When an N atom (bonded to 2 C and Si; one of 2 alike) of intact adsorbed SiH(NMe2)3 on monoclinic HfO₂(1̄11) hydroxylated to 2.3 bridged and 2.3 terminal OH groups/nm² (surface concentration Γ = 0.76 nm⁻²) is calculated with PBEsol ΔSCF on r2SCAN+rVV10 geometries (remark: its lab check passed, but had no case like this), the N 1s core-level binding energy (CLBE, from the surface's pre-adsorption vacuum level, aligned to one measured peak) is 403.92 eV.